{"formula": "monoclinic ZrO2", "sg": "P21/c", "case": "Y on Zr's site next to interstitial H, charge -1, spin 1/2, about C1 symmetry, nucleus: Zr with 7 O at 2.14 to 2.26 Å and 1 H at 2.35 Å, with the most spin", "xc": "DD-PBE0 on HSE06 geometries", "remark": "not checked against measurements; this charge is never the stable one; the sign means little, as η is near 1", "⁹¹Zr nuclear quadrupole coupling constant (NQCC) [MHz]": 10.3}
{"formula": "ordered Hf0.5Zr0.5O2", "sg": "Pc", "case": "F_O-C_O, polar orthorhombic phase, Hf and Zr in alternate (001) planes, charge -2, spin 1/2, on the O site with 1 Hf and 2 Zr at a mean 2.11 Å and the O site with 2 Hf and 2 Zr at a mean 2.19 Å, about C1 symmetry, nucleus: Zr with 6 O at 2.11 to 2.43 Å and 1 F at 2.14 Å, with the most spin", "xc": "DD-PBE0 on HSE06 geometries", "remark": "not checked against measurements", "⁹¹Zr nuclear quadrupole coupling constant (NQCC) [MHz]": 21.2}